Simulation summary

## MoOCl4* → MoOCl3* + Cl* on Mo(110) already carrying 23.2 × 10¹⁴ B adatoms/cm², in-plane cell area 1.12 nm²
harmonic transition-state theory on RPBE//rev-vdW-DF2 results
log10 k_b (s⁻¹ per site, unit coverages) at 300 °C: -1.7
log10 of the reaction probability per gas-surface collision at 300 °C: -2.7